amorphous InGaZnO4, O vacancy (charge +1; the missing O was bonded to 2 In, 1 Ga and 1 Zn; nearest metals Ga at 1.7 Å, In at 2.4 Å, Zn at 2.6 Å, In at 2.8 Å and Zn at 3.2 Å); LAK on r2SCAN geometries (remark: not checked against measurements; a learned potential made the glass; this form is never the stable one in HSE06); In, Ga and H hyperfine-induced ESR width (SD of the full spectrum about its centre): 78.9 mT; rms width of the whole ESR spectrum from In, Ga and H hyperfine coupling with the dominant nucleus omitted: 42.5 mT; fractional spin participation ratio in a supercell of approximately 170 atoms: 0.047